Computed values

Crystal	Symmetry	Theory	Remark	Result
In₂SiO₅	Pnma, No. 62	r2SCAN	-	density 5.221 g/cm³; mean distance to the nearest neighbour 1.789 Å; lattice constant a 8.475 Å; lattice constant b 6.499 Å; lattice constant c 7.801 Å; mean distance from the In site to its first shell of neighbours 2.159 Å
Cr₇Ge	I4/mmm, No. 139	PBEsol	doubtful	density 7.864 g/cm³; mean distance to the nearest neighbour 2.431 Å; lattice constant a 4.014 Å; lattice constant c 11.44 Å; mean distance from the Cr site to its first shell of neighbours 2.576 Å
TiZnCu	P6/mmm, No. 191	r2SCAN	-	density 7.063 g/cm³; mean distance to the nearest neighbour 2.481 Å; lattice constant a 4.261 Å; lattice constant c 10.58 Å; mean distance from the Zn site to its 11 nearest neighbours 2.716 Å
Ba₂Ag₂O₂Se	Immm, No. 71	r2SCAN	-	density 6.548 g/cm³; mean distance to the nearest neighbour 2.583 Å; lattice constant a 4.041 Å; lattice constant b 5.197 Å; lattice constant c 14.52 Å; mean distance from the O site to its 2 nearest neighbours 2.479 Å
LiAlC₄N₄	P4̄3m, No. 215	PBEsol	-	density 1.093 g/cm³; mean distance to the nearest neighbour 1.329 Å; lattice constant a 5.941 Å; mean distance from the Al site to its 4 nearest neighbours 1.964 Å
V₄Ni	Fmmm, No. 69	r2SCAN	-	density 6.891 g/cm³; mean distance to the nearest neighbour 2.489 Å; lattice constant a 3.113 Å; lattice constant b 3.957 Å; lattice constant c 20.54 Å; mean distance from the V site to its first shell of neighbours 2.685 Å
ZnSiSe	P3m1, No. 156	r2SCAN	-	density 5.176 g/cm³; mean distance to the nearest neighbour 2.596 Å; lattice constant a 3.605 Å; lattice constant c 4.915 Å; mean distance from the Si site to its 6 nearest neighbours 2.598 Å
InGaBi₂	P3m1, No. 156	r2SCAN	-	density 7.086 g/cm³; mean distance to the nearest neighbour 2.801 Å; lattice constant a 4.621 Å; lattice constant c 7.635 Å; mean distance from the Bi site to its 4 nearest neighbours 2.842 Å